crystal & case & theory & remark & result \\
\hline
o-Hf0.5Zr0.5O2(100) on a-SiO2 & O vacancy with added 2 H (charge 0; 0.9 Å into the orthorhombic Hf0.5Zr0.5O2 from the interface; nearest its centre are H at 0.8 Å, H at 0.9 Å and Zr at 1.7 Å) in a stack & PBEsol on HSE06 geometries & atoms' shifts narrowly missed their lab check; one small model of the interface; the alloy is an ordered stand-in & initial-state O 1s binding-energy shift caused by the defect (one atom 2.9 Å from the defect's centre) 0.03 eV; initial-state O 1s binding-energy shift caused by the defect (one atom 3.0 Å from the defect's centre, the lower in value of 2 sorts there) 0.10 eV; initial-state O 1s binding-energy shift caused by the defect (one atom 3.0 Å from the defect's centre, the higher in value of 2 sorts there) 0.16 eV; initial-state O 1s binding-energy shift caused by the defect (mean over 2 atoms 3.1 Å from the defect's centre, the lower in value of 2 sorts there) -0.22 eV; initial-state O 1s binding-energy shift caused by the defect (one atom 3.1 Å from the defect's centre, the higher in value of 2 sorts there) -0.08 eV; initial-state Si 2p binding-energy shift caused by the defect (mean over 2 atoms 3.1 Å from the defect's centre) 0.01 eV \\
layer of SiO2 on top of Si3N4 & O vacancy (charge 0; 0.2 Å into the amorphous SiO2 from the interface; nearest its centre are Si at 1.4 Å, Si at 1.4 Å and O at 2.1 Å) in a stack & PBEsol on HSE06 geometries & atoms' shifts narrowly missed their lab check; one small model of the interface & initial-state O 1s binding-energy shift caused by the defect (one atom 2.7 Å from the defect's centre) 0.06 eV; initial-state N 1s binding-energy shift caused by the defect (mean over 2 atoms 2.8 Å from the defect's centre) -0.17 eV; initial-state Si 2p binding-energy shift caused by the defect (one atom 2.8 Å from the defect's centre) -0.04 eV; initial-state O 1s binding-energy shift caused by the defect (one atom 3.1 Å from the defect's centre) 0.14 eV; initial-state Si 2p binding-energy shift caused by the defect (mean over 2 atoms 3.2 Å from the defect's centre) -0.06 eV; initial-state O 1s binding-energy shift caused by the defect (one atom 3.2 Å from the defect's centre) -0.02 eV \\